At the r2SCAN on HSE06 geometries level, a technetium dopant on a silicon site (TcSi) in β-silicon nitride in P6₃/m (charge -2, spin 1/2, about C1 symmetry, nucleus: Tc with 5 N at 1.96 to 2.45 Å, part of the defect and with the most spin) (remark: not checked against measurements) shows a C_Q(⁹⁹Tc) of 47.9 MHz.
At the DFT-HSE06 level, substitutional technetium on the gallium site in monoclinic Ga$_{2}$O$_{3}$ (charge +2, spin 1, on the Ga site with 6 O at a mean 2.00 Å, about C1 symmetry, nucleus: Tc with 6 O at 1.84 to 2.05 Å, part of the defect and with the most spin) (remark: not checked against measurements) shows a C_Q(⁹⁹Tc) of 37.4 MHz and an asymmetry parameter η of 0.41.